Calculated properties

[HISS] triclinic BeCu3I5 [P1]: theoretical bandgap energy Eg from HISS = 3.87 eV, theoretical smallest vertical gap relative to the band gap Eg, both from HISS = 0.00 eV
[HISS] rock-salt SnTe [Fm-3m]: theoretical bandgap energy Eg from HISS = 0.26 eV, theoretical smallest vertical gap relative to the band gap Eg, both from HISS = 0.00 eV [expt.: band gap 0.18 eV (NaCl type, 300 K)]